Simulation summary

## bare Ru(0001) facet, reaction Ru(EtCp)2 → Ru(EtCp)* + EtCp* (dissociative adsorption), 1.01 nm² supercell
RPBE//r2SCAN+rVV10 results
remark: not checked against measurements
reaction energy relative to the separated reactants: -0.16 eV
reaction energy relative to the separated reactants, product at the best site found: -0.36 eV

## reaction Rh(EtCp)(chd)* + H* → Rh(chd)* + EtCpH* on Rh(211), EtCpH: 1-ethylcyclopentadiene, chd: 1,3-cyclohexadiene
rev-vdW-DF2 results
remark: this method puts whole depositions too far uphill; an adsorbate's ring lies on the surface, and has nearly left its metal
surface reaction energy ΔE, each adsorbate in its own cell: -1.31 eV

## the reaction CHC(C)NH2* → CHC(C)NH* + H* on Co/Si-terminated CoSi2(110)
rev-vdW-DF2 results
remark: not checked against measurements
surface reaction energy ΔE, each adsorbate in its own cell: -0.39 eV

## otherwise clean Ge(001)-(2×1) surface, reaction SiH2CH3* → SiH(CH3)* + H* (decomposition of an adsorbed fragment; the group's H moves to a surface Ge atom that is bonded to its site, and its Si atom bonds to a surface Ge atom that is bonded to its site) at neighbouring atoms of two dimers in one row (Ge-SiH2CH3 and Ge-H), 2.56 nm² supercell
HSE06-D3(BJ)//r2SCAN+rVV10 results
remark: not checked against measurements; a state with two lone dangling bonds may have a lower, spin-polarized form; the reference surface relaxed to a lower form
reaction energy: 0.19 eV

## otherwise clean Si(001)-(2×1) surface, reaction Si2H5* → SiH(SiH3)* + H* (decomposition of an adsorbed fragment; the group's H moves to a surface Si atom that is two bonds from its site, and its Si atom bonds to a surface Si atom that is two bonds from its site) at the two atoms of one dimer (Si-Si2H5 and Si-H), 2.36 nm² supercell
HSE06-D3(BJ)//r2SCAN+rVV10 results
remark: not checked against measurements; a bare dimer is flat rather than buckled in some state; its electronic state is in doubt; the reference surface relaxed to a lower form
energy of reaction to the product, lowest-energy site found: -0.68 eV

## reaction N2H4* → 2 NH2* on Ir(211) precovered with 1.6 (MeCp) per nm², supercell area of 1.82 nm²
r2SCAN+rVV10//rev-vdW-DF2 results
remark: not checked against measurements
surface reaction energy ΔE, each adsorbate in its own cell: -2.64 eV

## reaction AlH3* + NiCl2* → AlH3Cl* + NiCl* on the Al-terminated Ni2Al3(10-11) surface
r2SCAN+rVV10//rev-vdW-DF2 results
remark: this method puts whole depositions too far uphill
surface reaction energy ΔE, each adsorbate in its own cell: -0.05 eV

## dissociation of adsorbed Ti(CH3)Cl into Ti(CH3)* and Cl* on Al-terminated Al3Ti(110) bearing 5.7 Al(CH3) per nm², supercell area of 1.4 nm²
RPBE//rev-vdW-DF2 results
remark: this method puts whole depositions too far uphill; an adsorbed state may be short-lived; the layer has a lower arrangement that the search missed; the search may have missed a lower arrangement of the layer
surface reaction energy ΔE, each adsorbate in its own cell: 0.21 eV

## the reaction SiH3CH3* → SiH2CH3* + H* on Co/Si-terminated CoSi(100) precovered with 3.4 CO per nm², 1.17 nm² cell
RPBE//rev-vdW-DF2 results
remark: not checked against measurements
surface reaction energy ΔE, each adsorbate in its own cell: -0.10 eV

## reaction Ni(tmeda)(C2H5)Cl* + H* → Ni(tmeda)Cl* + C2H6* on Al-terminated NiAl(100), tmeda: tetramethylethylenediamine
rev-vdW-DF2 results
remark: this method puts whole depositions too far uphill; a bond is so stretched that an adsorbate may be little more than its pieces; a pose with a barely broken bond is lower
surface reaction energy ΔE, each adsorbate in its own cell: -1.98 eV

## fluorinated (-111)-oriented slab of monoclinic HfO2 with 18.3 × 10¹⁴ fluorine atoms per cm², ligand transfer F* + AlCl2(CH3) → Cl* + AlFCl(CH3), which hands Cl to a top Hf atom (originally bonded to 5 F and 3 O), 1.31 nm² supercell
r2SCAN+rVV10 results
remark: not checked against measurements; other bonds change too; the starting site has a lower form; the surface is metastable, as it has a lower form
reaction energy from the most strongly bound state found to the separated products: 2.14 eV

## H-covered Si0.25Ge0.75(001)-2×1, strained to the lattice of Si (−3.0%), reaction H* + H* → H2(g) (recombinative desorption) at neighbouring atoms of two dimers in one row (Si-H and Si-H), cell area 2.36 nm²
HSE06-D3(BJ)//r2SCAN+rVV10 results
remark: not checked against measurements; one random arrangement of the alloy
energy of the separated products relative to the initial state: 2.40 eV
energy of reaction to the adsorbed products, without desorption: 2.31 eV
desorption energy of the gas-phase product: 0.09 eV

## the reaction MoOCl4* → MoOCl3* + Cl* on Mo(110) precovered with 10.7 O per nm², 1.12 nm² cell
r2SCAN+rVV10//rev-vdW-DF2 results
remark: this method puts whole depositions too far uphill; the layer rearranges into a higher form than its reference, and a lower one may exist; a pose with a barely broken bond is lower; an adsorbed state may be short-lived; it may split as it lands; a ligand has nearly left the adsorbed molecule; the layer has a lower arrangement that the search missed
surface reaction energy ΔE, each adsorbate in its own cell: -1.48 eV

## elementary step SiI2OCH(CH3)2* → CH3CH(CH3)O* + SiI2* over Si/Ti-terminated C54-TiSi2(131) with lattice axes ordered a < b < c
optB88-vdW//rev-vdW-DF2 results
remark: not checked against measurements
surface reaction energy ΔE, each adsorbate in its own cell: -0.13 eV

## reaction Mo((CH3)3CN)(N(CH3)2)* → Mo(N(CH3)2)* + (CH3)3CN* on Mo/Si-terminated tetragonal MoSi2(110)
optB88-vdW//rev-vdW-DF2 results
remark: this method puts whole depositions too far uphill
surface reaction energy ΔE, each adsorbate in its own cell: 0.38 eV

## (2×1)-reconstructed Si0.5Ge0.5(100) surface with each dimer atom terminated by one hydrogen atom, etch step (*Si)GeF3 + HF(g) + H2O(g) → *SiH + GeF4(g) + H2O(g) (HF breaking the last Ge-Si back bond, with H2O as the proton's relay; once the site has reacted with 2 HF), at the Ge atom initially coordinated to three F at 1.73, 1.75 and 1.75 Å and one Si at 2.39 Å, breaking the 2.39 Å bond, 1.22 nm² supercell
HSE06-D3(BJ)//r2SCAN+rVV10 with a ωB97M-V cluster correction results
remark: not checked against measurements; may include the relief of strain in an etched pit; one random arrangement of the alloy
overall reaction energy (isolated reactants to isolated products): 0.22 eV
reaction energy ΔEr (free reactants to adsorbed products, desorption excluded): -0.63 eV
combined desorption energy of the two volatile products: 0.84 eV